First-principles data

ωB97X-D3(BJ) predicts that gaseous C4H2⁻ (doublet, anion of: butadiyne) (remark: the ion is at best metastable) has a partial charge per CH group (Hirshfeld) of -0.33 e, a Hirshfeld charge on each C atom that bears no H of -0.17 e, an integrated spin density per CH group (Hirshfeld partitioning) of 0.38 and a Hirshfeld spin population on each C atom that bears no H of 0.12.